Computed values

MgHg2S3 (magnesium mercury sulfide) (Cmc2_1, no. 36), Mg antisite on the Hg site (Mg_Hg), under the most favorable growth conditions for the defect by r2SCAN+rVV10 with HSE06 band edges => defect formation energy E^f for a mid-gap Fermi level -0.03 eV
α-magnesium bismuthide (P-3m1, no. 164), substitutional N on the Bi site (N_Bi), under the most favorable growth conditions for the defect by r2SCAN+rVV10 with HSE06 band edges => defect formation energy E^f for a mid-gap Fermi level 1.60 eV